First-principles data

TiCoAl2 (space group R-3m), (11-20) surface, 8.3 Å film
functional: DFT-r2SCAN
electronic density of states near the Fermi level (within about 0.2 eV): 0.701 states/eV per atom
near-EF spin polarization: -10.08 %
maximum local spin moment: 1.583 μB

LaRu (space group No. 194)
functional: DFT-r2SCAN
electronic density of states near the Fermi level (within about 0.2 eV): 0.476 states/eV per atom
mean Fermi velocity ⟨vF⟩: 6.384 10⁵ m/s

BaSrIn, thin (110)-oriented layer, about 14 Å thick, with Na for the outermost Ba
functional: WC
electronic density of states near the Fermi level (within about 0.2 eV): 1.185 states/eV per atom

Co2PtNi(100) (space group No. 139), 7.2 Å film
functional: MS1
electronic density of states near the Fermi level (within about 0.2 eV): 0.774 states/eV per atom
near-EF spin polarization: -55.56 %
maximum local spin moment: 2.079 μB

Y5Bi4Te (space group I4/m), (110) surface, 13.9 Å film
functional: DFT-PBEsol
electronic density of states near the Fermi level (within about 0.2 eV): 0.261 states/eV per atom

InBi (space group Pmmn)
functional: DFT-r2SCAN
electronic density of states near the Fermi level (within about 0.2 eV): 0.428 states/eV per atom
mean Fermi velocity ⟨vF⟩: 11.04 10⁵ m/s

CoNi(001) (space group No. 62), 9.9 Å film
functional: DFT-PBEsol
remark: doubtful
electronic density of states near the Fermi level (within about 0.2 eV): 1.151 states/eV per atom
near-EF spin polarization: -82.11 %

MgMnPd6 (space group No. 107)
functional: AM05
electronic density of states near the Fermi level (within about 0.2 eV): 0.947 states/eV per atom
near-EF spin polarization: 2.98 %
maximum local spin moment: 3.785 μB

Hf2NiSi2(010) (space group No. 12), 5.8 Å film
functional: DFT-r2SCAN
electronic density of states near the Fermi level (within about 0.2 eV): 0.754 states/eV per atom

V2RhPt3(110) (space group No. 25), 4.4 Å film
functional: WC
electronic density of states near the Fermi level (within about 0.2 eV): 0.938 states/eV per atom

Sr2PtAl (space group R3m), (11-20) surface, 4.3 Å film
functional: DFT-r2SCAN
remark: doubtful
electronic density of states near the Fermi level (within about 0.2 eV): 0.513 states/eV per atom

WMo (space group P4/nmm), (100) surface, 4.4 Å film
functional: DFT-HSE06
remark: doubtful
electronic density of states near the Fermi level (within about 0.2 eV): 0.704 states/eV per atom

Ti2CuAl(001) (space group No. 11), 22.5 Å film
functional: DFT-PBEsol
electronic density of states near the Fermi level (within about 0.2 eV): 1.041 states/eV per atom

AuCu5Sn6(11-20) (space group No. 148), 10.8 Å film
functional: DFT-HSE06
electronic density of states near the Fermi level (within about 0.2 eV): 0.333 states/eV per atom

Fe3Co(100) (space group No. 129), 8.4 Å film
functional: DFT-PBEsol
electronic density of states near the Fermi level (within about 0.2 eV): 1.045 states/eV per atom
near-EF spin polarization: -47.67 %
maximum local spin moment: 2.956 μB

LaPd2Sn2(010) (space group No. 12), 13.6 Å film
functional: v2-sregTM
electronic density of states near the Fermi level (within about 0.2 eV): 0.563 states/eV per atom